Calculated properties

ZrCuSb2 (Pmmn) | r²SCAN | shear modulus: 43 GPa | Young's modulus: 113 GPa